bond cleavage in cyclo[C(CO)CHCHCHCH]* yielding cyclo[CCHCHCHCH]* and CO* on the Ir(100) slab by RPBE//rev-vdW-DF2 (remark: not checked against measurements) -> reaction energy (each species adsorbed separately) -0.59 eV
SiH2Br* dissociation into SiHBr* + H* on ScSi(010) (Sc/Si termination, c < a < b setting) by rev-vdW-DF2 (remark: not checked against measurements; a bond is so stretched that an adsorbate may be little more than its pieces) -> reaction energy (each species adsorbed separately) 0.71 eV
*N2H4 → *NH2NH + *H on CO*-precovered Mo(110), 7.1 CO* nm⁻², 1.12 nm² of surface per periodic cell by RPBE//rev-vdW-DF2 (remark: not checked against measurements) -> reaction energy (each species adsorbed separately) -0.73 eV
Ru(10-10) bearing 1.1 terrace Cl per nm², etch step *RuO3 + *Cl → RuO3Cl(g) (the Ru is an adatom, and takes Cl from the terrace), simulation cell with a 0.92 nm² cross-section parallel to the surface by RPBE//r²SCAN+rVV10 (remark: not checked against measurements; its electronic state is in doubt; r2SCAN+rVV10's magnetism here may be an artefact) -> reaction energy (to the adsorbed products, before desorption) 0.26 eV
cleavage of CF2C(O)CC(CF2)O* into CF2C(O)CC(CF)O* and F* on Al/Cu-terminated η2-CuAl(001) (setting with b shortest and a longest) by r²SCAN+rVV10//rev-vdW-DF2 (remark: not checked against measurements) -> reaction energy (each species adsorbed separately) -1.50 eV
the reaction Si2H6* → SiH3SiH2* + H* on Rh(211) precovered with 1.7 hfac per nm², 1.78 nm² cell, hfac: hexafluoroacetylacetonate by rev-vdW-DF2 (remark: not checked against measurements; an adsorbed state may be short-lived; only a state on top of the layer, and a chemisorbed one may have been missed; it may split as it lands; the layer rearranges into a higher form than its reference, and a lower one may exist; an adsorbate has partly split; the layer has a lower arrangement that the search missed; the search may have missed a lower arrangement of the layer) -> reaction energy (each species adsorbed separately) -3.03 eV
α-cristobalite SiO2(101) with a single-silanol density of 4.9 × 10^14 cm⁻², etch step (*O)3Si(OH) + HF(g) + NH3(g) → (*O)2SiF(OH) + *OH + NH3(g) (HF breaking the Si-O back bond, with NH3 as the proton's relay), simulation cell with a 1.63 nm² cross-section parallel to the surface by ωB97M-V//r²SCAN+rVV10 (remark: not checked against measurements; the product is barely a minimum) -> reaction energy (from the separated reactants to the adsorbed products, before desorption) -0.57 eV
Si(100)-2×1 with the dangling bond of every dimer atom saturated by one I, etch step (*Si)2(*SiI)SiI + F2(g) → (*Si)2SiIF + *SiIF (F2 breaking the Si-Si dimer bond), computational cell spanning 1.18 nm² in the surface plane by rev-vdW-DF2//r²SCAN+rVV10 (remark: not checked against measurements; includes the strain of a crowded layer) -> reaction energy (from the separated reactants to the product, at the best site found) -6.61 eV
the reaction TaCp2* → Ta(Cp)* + (Cp)* on N-terminated ε-TaN(10-11) by RPBE//rev-vdW-DF2 (remark: this method puts whole depositions too far uphill) -> reaction energy (each species adsorbed separately) -0.25 eV
cleavage of fluorine from surface-bound AlFI, with AlI and F both staying adsorbed, on Ni2Al3(10-11) terminated by aluminum by rev-vdW-DF2 (remark: this method puts whole depositions too far uphill) -> reaction energy (each species adsorbed separately) -0.28 eV
formation of cyclo[C(CC)CCHCHCH]* and H* from cyclo[C(CC)CHCHCHCH]* on the RuAl(110) facet with Al/Ru termination by RPBE//rev-vdW-DF2 (remark: not checked against measurements) -> reaction energy (each species adsorbed separately) -0.01 eV
WBr* → W* + Br* on tetragonal WSi2(112), Si termination plus 14.5 Si/nm² preadsorbed, 1.24 nm² of surface per periodic cell by rev-vdW-DF2 (remark: this method puts whole depositions too far uphill; the surface itself rearranges; the layer rearranges into a lower form than its reference; an adsorbed state may be short-lived; the search may have missed a lower arrangement of the layer) -> reaction energy (each species adsorbed separately) -0.09 eV